First-principles data

Q: What does DFT (r2SCAN) give for NiMn2Cr2Se6 (space group R-3)?
A: The ΔEf is -0.74 eV atom⁻¹.

Task: estimate the DFT (r2SCAN) result for BCsO₂ (space group #36).
Answer: ΔEf -2.39 eV atom⁻¹
As measured, BCsO2 (R-3c) has a formation enthalpy of -972 kJ/mol (298 K).

Task: estimate the DFT (r2SCAN) result for Cu₃K₁₀O₇ (space group #1).
Answer: ΔEf -1.13 eV atom⁻¹

Q: What does DFT (r2SCAN) give for Ba2Pt3Zn14 (space group R3m) (no spin)?
A: The ΔEf is -0.36 eV atom⁻¹.

Task: estimate the hybrid DFT (HSE06) result for trigonal kalsilite (AlKO₄Si).
Answer: ΔEf -2.90 eV atom⁻¹
Experimentally, AlKO4Si (kalsilite, P63) has a formation enthalpy of -2111.8 kJ/mol (298 K).

Q: What does hybrid DFT (HSE06) give for Cu₃K₃P₂ (space group #166)?
A: The ΔEf is -0.41 eV atom⁻¹.

Task: estimate the DFT (r2SCAN) result for B₄Re (space group #194).
Answer: ΔEf -0.20 eV atom⁻¹

Q: What does r2SCAN+rVV10 give for Cd2SnSe4 (space group P2221)?
A: The ΔEf is -0.57 eV atom⁻¹.